DFT results

formula	system	method	remark	+2/+1 CTL referenced to the VBM of amorphous InGa3Zn2O8 [eV]	+2/0 CTL referenced to the VBM of amorphous InGa3Zn2O8 [eV]
O-vacancy defect near the interface of an amorphous Al2O3 film on amorphous InGa3Zn2O8	5.2 Å into the a-Al2O3 from interface 1	r2SCAN	one site in one model; one charge is only metastable; a lower structure may be missing; the same calculation in HSE06 missed its lab check	2.71	2.76